DFT results

| crystal | system | theory | remark | O 1s binding energy shift in the initial-state approximation, relative to the O mean in the pristine film [eV] | O 1s binding energy shift in the initial-state approximation, relative to the same atom without the defect [eV] |
|---|---|---|---|---|---|
| amorphous InGaZnO4 of low density (5.24 g/cm³) | O atom (bonded to 2 Ga and 1 Zn; 3.88 Å from the defect) at an O vacancy holding one H (charge +1; as H on metal; the missing O was bonded to 2 Ga and 1 Zn; nearest metals Ga at 1.7 Å, Ga at 1.8 Å, Zn at 3.4 Å, Ga at 3.9 Å and In at 3.9 Å) | r²SCAN | not checked against measurements; a learned potential made the glass; without the cell's charged background, about 0.2 eV higher per unit of positive charge; with the core hole its sign may differ | 0.12 | -0.04 |